First-principles data

According to r²SCAN+rVV10, MgHg2ZnSe4 [I-4] has a formation energy from the elements of -0.67 eV atom⁻¹.
At the HSE06+D3 level, MgIn2Te2S2 [R-3m, No. 166] shows a formation energy from the elements of -0.78 eV atom⁻¹.
At the r²SCAN0 level, Zr15TiO32 [P1, No. 1] shows a formation energy from the elements of -3.78 eV atom⁻¹.
At the HSEsol level, Ag8Hg3MnGe4O16 [Imm2] shows a formation energy from the elements of -0.83 eV atom⁻¹.
According to r²SCAN+rVV10, Pd5AgSi [P4/mmm, No. 123] has a formation energy from the elements of -0.35 eV atom⁻¹.
According to r²SCAN+rVV10, ZnCN2 [R-3m, No. 166] has a formation energy from the elements of -0.14 eV atom⁻¹.
At the DFT (r2SCAN) level, ErPdZn [P-62m, No. 189] shows a formation energy from the elements of -0.80 eV atom⁻¹.
According to DFT (r2SCAN), Ho2MoC2 [P42/mnm, No. 136] has a formation energy from the elements of -0.48 eV atom⁻¹.
At the HSE06+D3 level, Ag2ZnGeSe4 [I-4, No. 82] shows a formation energy from the elements of -0.39 eV atom⁻¹.
At the DFT (r2SCAN) level, ilmenite-type ZnSnO3 [R-3] shows a formation energy from the elements of -1.72 eV atom⁻¹.
At the DFT (r2SCAN) level, Ag8Ir(BC4N4)7(CN)4 [P1] shows a formation energy from the elements of 0.32 eV atom⁻¹.
At the HSEsol level, HgCdTe2 [P-4m2, No. 115] shows a formation energy from the elements of -0.40 eV atom⁻¹.